GeSi$_{2}$N$_{4}$ (Pm, No. 6) (uniaxially strained by +1% along [100]) was studied in GFN1-xTB (tight binding) (remark: doubtful), where its electron effective mass m* equals 1.26 m_0.
Sr$_{3}$CaSe$_{4}$ (Cmmm, No. 65) was studied in r2SCAN meta-GGA (remark: doubtful), where its electron effective mass m* equals 0.40 m_0.